2H-MoS$_2$:I (P63/mmc, 6.25% S-site substitution, [I] = 2.3×10²¹ cm⁻³), bulk layered host at its undoped r2SCAN+rVV10 lattice constants, regularly spaced neutral dopants, without spin-orbit effects | LAK on r2SCAN+rVV10 geometries (remark: the same calculation in HSE06 missed its lab check) | optical effective mass for the same electron doping modeled by a rigid Fermi-level shift in the undoped host 0.841 mₑ | unscreened ħω_p (undoped host, rigid bands, same electron concentration) 1.94 eV
one-layer-thick 2D WSe$_2$, one impact of a neutral 35 eV Ar atom, normal incidence, impact line 0.51 Å from a top Se atom and 1.48 Å from a W atom 1.7 Å below the top, slab at 0 K, at peak force on the projectile | PBEsol on r2SCAN geometries (remark: not checked against measurements; one trajectory, not a mean) | potential energy U, with U = 0 for the slab at rest and the projectile infinitely far away 20.63 eV
gaseous Ni(EtCp)F, name: (ethylcyclopentadienyl)fluoronickel | G0W0@ωB97X-D3(BJ)//ωB97X-D3(BJ) (remark: not checked against measurements) | ionisation energy of occupied level 25, counted from the highest, degenerate levels grouped 14.1 eV | ionisation energy of occupied level 26, counted from the highest, degenerate levels grouped 14.3 eV | ionisation energy of occupied level 27, counted from the highest, degenerate levels grouped 14.4 eV | ionisation energy of occupied level 28, counted from the highest, degenerate levels grouped 14.4 eV | ionisation energy of occupied level 29, counted from the highest, degenerate levels grouped 14.5 eV | ionisation energy of occupied level 30, counted from the highest, degenerate levels grouped 14.5 eV
a-InGaZnO (In:Ga:Zn = 3:2:1) with one O atom replaced by F | HISS (remark: a learned potential made the glass; not checked against measurements; a lower hop is often missed; one hop doesn't show how mobile it is) | σ(E$_m$,min) over sites, F single hop, q = +1 0.59 eV
pre-reaction complex of the gas-phase oxidative addition RhCl(PF3) + HF → RhHClF(PF3), on the triplet surface | r2SCAN-D4//ωB97X-D3(BJ) (remark: not checked against measurements) | enthalpy relative to the separated reactants at 298 K -49.8 kJ mol⁻¹
amorphous In-Ga oxide (In:Ga = 2:1), O atom (bonded to 1 In and 2 Ga; 3.35 Å from the defect) at interstitial H (charge +1; as a hydroxyl; nearest metals Ga at 2.6 Å, In at 2.7 Å, In at 2.8 Å, In at 2.8 Å and Ga at 3.1 Å) | LAK on r2SCAN geometries (remark: such values missed their lab check; a learned potential made the glass) | ¹⁷O QCC (C_Q) 5.82 MHz
additional Cl atom in a-Ru$_{80}$P$_{20}$, in one cell, at the highest saddle of the easiest endless path, with nearby atoms Ru 2.20, Ru 2.24, Ru 2.24, Ru 2.27, Ru 2.29, Ru 2.74 Å away, without zero-point energy | RPBE on rescaled r2SCAN geometries (remark: not checked against measurements; a most stable site has a host atom moved to another place, and a lower one may have been missed; for H in metallic glasses such barriers are mostly above the measured ones; a learned potential made the glass) | diffusion energy barrier 2.53 eV
bare anatase TiO2(101) | r2SCAN+rVV10 (remark: a thin slab's edges, which may be those of its other face) | conduction band minimum relative to the vacuum level -4.99 eV
rutile SnO2 [P42/mnm], Ni on Sn's site, charge -1, spin 3/2, about D2h symmetry, nucleus: Sn with 6 O at 2.06 to 2.07 Å, 5.74 Å from the atom with the most spin, mean of 8 alike | HSE06 (remark: the ground state is unsure) | net spin within the atom's Voronoi cell 0.000 electrons
luzonite AlGa$_3$As$_4$, point defect Rh$_{Ga}$, chemically ordered alloy | r2SCAN with HSE06 band edges (remark: less sure for a partly filled d or f shell) | charge-state transition level (1+/0) referenced to the VBM 0.48 eV | charge-state transition level (1+/0) under the CBM 1.19 eV | charge-state transition level (0/1-) referenced to the VBM 0.85 eV | charge-state transition level (0/1-) under the CBM 0.82 eV
wurtzite aluminum nitride [No. 186], Ga$_{Al}$-Hf$_{Al}$, charge +1, atom: Ga with 4 N at 1.93 to 1.97 Å, part of the defect | r2SCAN ΔSCF (remark: such values missed their lab check, which had only other elements) | Ga 2p core-level binding energy shift relative to substitutional Ga on the Al site in charge state 0 0.56 eV | initial-state contribution to the Ga 2p core-level shift relative to substitutional Ga on the Al site in charge state 0 0.59 eV | final-state component of the Ga 2p CLS (vs. Ga_Al with q = 0) -0.03 eV
reaction Ir(hfac)(CO)2(g) + 3 CH3OH(g) → Ir(s) + 3/2 C2H2(g) + 7 CO(g) + 2 H2(g) + 6 HF(g), hfac: hexafluoroacetylacetonate | rev-vdW-DF2 (remark: this method missed its lab check, putting depositions too far uphill) | reaction energy (electronic) 8.33 eV | reaction Gibbs energy at 200 °C with all gaseous species at partial pressures of 1 bar -1.73 eV | reaction Gibbs energy at 300 °C with all gaseous species at partial pressures of 1 bar -3.56 eV | reaction Gibbs energy at 400 °C with all gaseous species at partial pressures of 1 bar -5.39 eV